Calculated properties

compound, method, remark, E_step − E_terrace (adatom at the lower step edge) [eV]
a single Nb adatom at a B step (with a triangular microfacet) of Ir(111), r2SCAN+rVV10, the program warned about an electronic state, -0.988